Calculated properties

orthorhombic NiSi (space group Pnma), Ni-site Li, rich limits from the elemental reference phases or the onset of spontaneous vacancy formation, neglecting secondary compound phases
functional: optB86b-vdW on r²SCAN geometries
remark: not checked against measurements
defect formation energy of dissolved Li, Ni-rich chemical potentials, bulk Li reference: 1.62 eV
defect formation energy of dissolved Li, Si-rich chemical potentials, bulk Li reference: 0.64 eV

cubic CoSi₂ (space group Fm3̄m), vanadium in an interstitial position
functional: RPBE
remark: not checked against measurements
formation energy relative to the most stable V site in the extreme Co-rich limit, where a native defect has zero formation energy: 0.00 eV
formation energy relative to the most stable V site in the extreme Si-rich limit, where a native defect has zero formation energy: 0.00 eV
ΔEf relative to the most stable V site (midpoint chemical potentials): 0.00 eV

amorphous InGaZnO4, O atom (bonded to 3 Ga; 3.17 Å from the defect) at interstitial H (charge -1; as H on metal; nearest metals Zn at 1.7 Å, In at 1.9 Å, Zn at 2.7 Å, In at 2.9 Å and Ga at 3.3 Å)
functional: DFT-r2SCAN
remark: not checked against measurements; a learned potential made the glass; usually not the lowest form at this charge; includes a lasting rearrangement of the glass; without the cell's charged background, about 0.2 eV higher per unit of positive charge; with the core hole its sign may differ
O 1s binding energy shift without final-state effects, relative to the O average in the defect-free film: -0.06 eV
ΔEB(O 1s, initial state) with respect to the same site in the defect-free cell: -0.11 eV

ferroelectric LiO₃Ta, Li-site P
functional: DD-RSH-CAM
remark: this charge state isn't settled
d_min(P–O), q = +4: 1.69 angstrom
phosphorus displacement from the lattice site in the +4 charge state: 0.34 angstrom
d_min(P–O), q = +2: 1.59 angstrom
phosphorus displacement from the lattice site in the +2 charge state: 1.23 angstrom

gaseous ZnEt2, name: diethylzinc (DEZ)
functional: r²SCAN-D4//ωB97X-D3(BJ)
remark: not checked against measurements
adiabatic ionisation potential (AIP): 7.81 eV

gas-phase oxidative addition Ir(C2H4)(acac) + HCl → IrH(C2H4)(acac)Cl, acac: acetylacetonate
functional: ωB97X-D3(BJ)
Cl–H distance in the product (broken bond): 2.88 angstrom
residual Cl···H Mayer bond order in the product after cleavage of that bond: 0.00
new Ir–Cl bond length in the product: 2.29 angstrom
Mayer bond order of the new Ir-Cl bond in the product: 0.87
new Ir–H bond length in the product: 1.52 angstrom
Mayer bond order of the new Ir-H bond in the product: 0.96

bixbyite In2O3 (space group Ia-3), Li on In's site, on the In site with 6 O neighbours at a mean 2.19 Å, net spin 1 μB at charge +1 and 0 μB at charge 0
functional: HISS
remark: the same atoms are lower as another defect
mass-weighted displacement ΔQ between charge states +1 and 0: 3.36 amu^½ Å
largest shift in atomic position between the relaxed +1 and 0 charge states: 0.37 angstrom

loss of H from the side group of cyclo[C(C(C)(CH₃))CCHC(CH₃)(O)CHCH]* to the surface, giving cyclo[C(C(C)(CH₂))CCHC(CH₃)(O)CHCH]* + H*, on Ru(101̄1)
functional: harmonic transition-state theory on r²SCAN+rVV10//rev-vdW-DF2
remark: the same calculation in rev-vdW-DF2 missed its lab check on barriers
decadic logarithm of the forward rate coefficient in s⁻¹ at 200 °C: 8.3
decadic logarithm of the forward rate coefficient in s⁻¹ at 300 °C: 9.0
decadic logarithm of the forward rate coefficient in s⁻¹ at 400 °C: 9.6
log10 of the reverse rate constant in s⁻¹ at 300 °C, per site at unit coverages: 5.5

reaction MoH2Cp2(g) + 4 CH3OH(g) → Mo(s) + 5 C2H4(g) + 4 HCHO(g)
functional: r²SCAN+rVV10//rev-vdW-DF2
remark: this method missed its lab check, putting depositions too far uphill
ZPE-uncorrected reaction energy (electronic energies only): 5.23 eV
Gibbs free energy of reaction at 200 °C and 1 bar partial pressure of each gas: 1.60 eV
Gibbs free energy of reaction at 300 °C and 1 bar partial pressure of each gas: 0.93 eV
Gibbs free energy of reaction at 400 °C and 1 bar partial pressure of each gas: 0.28 eV

wurtzite Al₀.₇₅Sc₀.₂₅N alloyed with La at 8.33% of the cation sites, (0001) film, εxx = εyy = -2%, single SQS cell (Al₃₂Sc₁₂La₄N₄₈), lowest unconstrained switching pathway found, 48 f.u. switched
functional: DFT-PBEsol
remark: not checked against measurements
polarization switching barrier: 57.1 meV per formula unit

Al₃O₃N in non-crystalline form, one H2 molecule, at one cell's limiting aperture, a ring window of 5 Al, 1 N and 4 O atoms, centered 1.59 Å from the closest atom of the undeformed glass, nearest contact H–O 1.40 Å
functional: PBE0-D3(BJ) on r²SCAN+rVV10 geometries
remark: not checked against measurements; a learned potential made the glass; for the intact gas, which may also react with the glass
activation energy for permeation, from the gas phase to the top of the easiest path through the glass: 1.81 eV
activation energy for diffusion, from the most stable site to the top of the easiest path through the glass: 1.83 eV

cubic AlAs (space group F4̄3m), anti-phase boundary on the (110) plane, with in-plane displacement from the ideal configuration, p-type, carrier density 2×10²⁰ cm⁻³
functional: PBEsol on r²SCAN geometries
remark: not checked against measurements
fault energy per unit area: 816 mJ/m²

wurtzite CoO(0001) with 5.7 bridging OH per nm² (a model of cobalt's native oxide) versus methylated amorphous SiO2 (a model of SiOCH), with 2.8 Si-CH3 and 1.4 OH per nm², initial uptake of bis(ethylcyclopentadienyl)ruthenium after the inhibitor acetic acid (100 Pa; a layer with a one-molecule gap in each cell wherever it stays, which leaves SiOCH with none), precursor at 10 Pa
functional: transition-state theory on rev-vdW-DF2//r²SCAN+rVV10 (no better than guessing on published processes)
remark: this method missed its lab check on sticking probabilities; first steps on ideal surfaces, not a film's selectivity; one patch of a glass that a learned potential made; the slab may have a lower form; this approach missed its lab check on selectivity; this method nearly closes the oxide's gap; uptake on SiOCH may be too high; uptake on oxidised Co may be too low
log₁₀ of the uptake-rate ratio of oxidized Co to SiOCH at 250 °C: -2.1
log₁₀ of the uptake-rate ratio of oxidized Co to SiOCH at 350 °C: -1.8

gaseous Ga(vinyl)2, name: divinylgallium
functional: PBE0-D3(BJ)//ωB97X-D3(BJ)
remark: not checked against measurements
vertical ionization potential: 7.16 eV
adiabatic ionisation potential (AIP): 6.01 eV
EA_v: 0.66 eV
adiabatic electron affinity Eea: 1.19 eV
vertical detachment energy of the anion: 1.58 eV

isolated neutral Na–Pd atom pair, head-on approach along the lowest potential curve found, at the stated c.m. energy
functional: scalar-relativistic CCSD(T)
remark: not checked against measurements
distance of closest approach at 3000 eV: 0.3294 angstrom

cubic CdTe (space group F4̄3m), slip by 1/2[11̄0] on the (111) plane, shuffle set, normal strain of −3% (negative = compressive), energies as enthalpies at that constant normal stress
functional: DFT-r2SCAN
remark: not checked against measurements
γ_usf, relaxed parallel as well as perpendicular to the slip plane: 351 mJ/m²
fraction of the full slip at which the generalized stacking fault energy peaks, also relaxed laterally: 0.5

a-SiO₂ with 4.1 surface OH sites per nm², band of the O-H stretch of OH bonded to Si (2 modes per cell) at the reacting site before the step O-H* + Si(nPr)Cl3 → O-Si(nPr)Cl2* + HCl, supercell cross-section 1.5 nm²
functional: DFT-PBEsol
remark: such values missed their lab check in r2SCAN+rVV10; one small patch, and a learned potential made the glass
mean harmonic wavenumber weighted by IR intensity: 3742 cm-1

the reaction SiFN(CH3)2* → N(CH3)2* + SiF* on Ni-terminated δ-Ni2Si(100) (axes b < a < c)
functional: r²SCAN+rVV10//rev-vdW-DF2
remark: not checked against measurements
ΔE of reaction with adsorbates at infinite separation: 0.69 eV

a 4-layer stack of MoSe2 in AbA BaB AcA CaC stacking, sites lettered from the bottom, anions in capitals
functional: r²SCAN+rVV10
remark: not checked against measurements
layer 1 character of the conduction-band minimum (bottom layer = 1): 21 %
layer 2 character of the conduction-band minimum (bottom layer = 1): 42 %
layer 3 character of the conduction-band minimum (bottom layer = 1): 27 %
layer 4 character of the conduction-band minimum (bottom layer = 1): 10 %

cubic Al₂Pt (space group Fm3̄m), F in an interstitial position, most stable position, F coordination: 2 Al + 1 Pt, F source: F₂(g)
functional: PBEsol on rescaled r²SCAN geometries
remark: not checked against measurements; a lower, broken-up form of the interstitial isn't counted
heat of solution without zero-point correction: -1.47 eV
energy of solution corrected for zero-point vibrations using r2SCAN frequencies: -1.45 eV

gaseous AlCl3(py), py: pyridine
functional: PBE0-D3(BJ)
Al-Cl bond distance, center to ligand: 2.116 angstrom
Al-N bond distance, center to ligand: 1.979 angstrom
intrinsic atomic orbital charge on the central Al: 0.97 e
q_Bader(Al), central atom: 2.44 e

reaction [Al(C₆H₅O₇)(H₂O)₃](aq) ⇌ [Al(C₆H₅O₇)(OH)(H₂O)₂]⁻(aq) + H⁺(aq), ligand, in any protonation state: citrate
functional: ωB97M-V/C-PCM//B3LYP-D4 with no outer waters and a literature proton hydration energy
remark: the same calculation in ωB97M-V/SMD missed its lab check
negative base-10 logarithm of the acid dissociation constant at 25 °C: 2.7

HfZrO4 (space group Pc), interstitial N, polar orthorhombic phase, Hf and Zr in alternate (001) planes, charge 0, spin 1/2, about C1 symmetry, nucleus: O with 1 N at 1.34 Å, 2 Zr at 2.10 to 2.16 Å and 1 Hf at 2.74 Å, 1.34 Å from the atom with the most spin
functional: r²SCAN on HSE06 geometries
remark: in a test radical the isotropic part was over 25% off the all-electron value
¹⁷O hyperfine coupling (Axx + Ayy + Azz)/3: -30.3 MHz
¹⁷O dipolar hyperfine coupling T (A∥ = a_iso + 2T): -32.6 MHz

non-crystalline In–Ga–Zn oxide with [In]:[Ga]:[Zn] = 5:1:6, O atom (bonded to 2 In, 1 Ga and 1 Zn at 1.89 to 2.48 Å), quenched sample no. 4, free of defects
functional: DFT-r2SCAN
remark: such values missed their lab check; a learned potential made the glass
¹⁷O quadrupole coupling constant (C_Q): -2.79 MHz
electric-field-gradient (EFG) asymmetry η: 0.78

gaseous Ta(tBu)Cl4, name: (tert-butyl)tetrachlorotantalum
functional: ωB97X-D3(BJ)
E_ZPE: 3.468 eV

amorphous In-Ga-Zn oxide (In:Ga:Zn = 4:1:1), O atom (bonded to 3 In and 1 Ga; 3.11 Å from the defect) at interstitial H (charge -1; as a hydroxyl; nearest metals In at 2.5 Å, Zn at 2.6 Å, In at 2.7 Å, In at 2.7 Å and In at 3.0 Å)
functional: LAK on r²SCAN geometries
remark: such values missed their lab check; a learned potential made the glass; it may ionize in a larger cell; metals trap two of the electrons, and in HSE06 such forms are almost never as stable as charge +1
¹⁷O quadrupole coupling constant (C_Q): 1.49 MHz

rutile-structured TiO₂ with 1 erbium substituted for titanium and 1 interstitially incorporated hydrogen per 8 formula units, lowest-energy configuration in the search, zero-stress geometry, symmetry P1, a ≤ b along the parent rutile axes
functional: r²SCAN+rVV10
remark: this method missed its lab check; the cell is polar, so this may be a frozen ferroelectric's response; undoped rutile TiO2 comes out much too soft
soft TO mode frequency for E ∥ a: 176 cm-1
soft TO mode frequency for E ∥ b: 176 cm-1
soft TO mode frequency for E ∥ c: 104 cm-1
ratio of the soft-mode dielectric strength to the ionic permittivity along a: 0.62
fraction of the b-axis ionic permittivity due to the soft mode: 0.58
relative contribution of the soft mode to the lattice dielectric constant along c: 0.24

fivefold-coordinated site on ScF₃(100), reaction Sc* + F* + HBr(g) → ScBr* + HF(g) at a top Sc atom (originally bonded to 5 F), 1.62 nm^2 surface supercell
functional: r²SCAN+rVV10
remark: not checked against measurements
reaction energy of the ligand uptake step: -0.04 eV

Ga(CH3)3 on the clean Al (111) face, undissociated, 0.91 molecules/nm²
functional: vdW-DF2
remark: the same calculation in r2SCAN+rVV10 missed its lab check; at best metastable, as a reacted form is lower in r2SCAN+rVV10
E_ads (negative for stable adsorption): -0.47 eV

AlClI₂/RhAl(110) with mixed Al/Rh termination
functional: r²SCAN+rVV10//rev-vdW-DF2
remark: the same calculation in rev-vdW-DF2 missed its lab check on binding energies; a pose with a barely broken bond is lower; some starts fell apart, so it may be short-lived
harmonic free energy of adsorption at 10 Pa and 200 °C: -1.43 eV
harmonic free energy of adsorption at 10 Pa and 300 °C: -1.16 eV
harmonic free energy of adsorption at 10 Pa and 400 °C: -0.90 eV

diamond cubic Si, substitutional Co dopant, charge q = -1, electron spin 1, symmetry ≈ Cs
functional: r²SCAN on HSE06 geometries
total cobalt spin population: 1.58 electrons
total silicon spin population: 0.42 electrons

gaseous CuO2, name: copper dioxide
functional: B2GP-PLYP-D3(BJ)//ωB97X-D3(BJ)
remark: not checked against measurements; the double hybrid and the other functionals disagree; a ground state's spin is unsure
vertical ionization potential: 9.88 eV
EA_v: 4.11 eV
adiabatic electron affinity Eea: 4.10 eV